Calculated properties

r2SCAN predicts that lithium-doped ZnO with a dopant concentration of 10^20 cm⁻³, annealed at 430 °C after growth at 1300 °C, an anion share of 1 and a hydrogen partial pressure of 10^−0.3 bar (remark: hydrogen from H2 or its compound with the anion, whichever gives it the lower chemical potential) has an electronic chemical potential μ_e at T = 300 K of 0.0654 eV, an acceptor level measured from the valence-band edge of 0.234 eV, a log10 of the solubility limit in cm⁻³ of 21.21 and a supersaturation expressed as a chemical potential difference of -0.732 eV.